Calculated properties

MgZn$_7$S$_5$Se$_3$ (#156)
functional: PBEsol
formation energy from the elements: -0.8 eV atom⁻¹